Simulation summary

indium gallium zinc oxide (InGaZnO4) [P2/m], Si(Ga)–Mg(Zn) complex, Ga and Zn ordered in rows, charge +1, atom: Mg with 5 O at 1.96 to 2.19 Å, part of the defect | PBEsol ΔSCF on r2SCAN geometries (remark: such values missed their lab check, which had only other elements; the frozen core may make Mg's shifts 10 to 20% too large) | Mg 2p BE shift referenced to the magnesium-on-zinc defect with charge 0: 0.51 eV
Ir [Fm-3m], Si on Ir's site | PBEsol + defect scattering theory | dρ_0/dc (c → 0): 3.95 μΩ cm per at.%